Crystal & Case & Theory & Result \\
\hline
the intermediate in the aqueous cleavage of the Si-N bond of Si(OH)3-NH2 (a cluster model of silicon nitride) by HF & no further explicit waters, etchant at 1 mol/L, associative path; at this point: adduct & ωB97M-V/SMD//B3LYP-D4 & Si-N Wiberg bond order (bond to the leaving group) 0.42; intrinsic atomic orbital charge on the central Si 1.92 e; intrinsic atomic orbital charge on the leaving N -0.77 e; Si-F Wiberg bond order (new bond) 0.51 \\
fourth transition state (TS4) of F⁻ attack on the Si-N bond of the SiCN model cluster SiF$_3$-NHSi(CH$_3$)$_3$ in water & 3 further explicit waters, etchant at 1 mol/L, associative path; at this point: Si-N breaks & ωB97M-V/SMD//B3LYP-D4 & Si-N Wiberg bond order (bond to the leaving group) 0.05; intrinsic atomic orbital charge on the central Si 2.03 e; intrinsic atomic orbital charge on the leaving N -1.01 e \\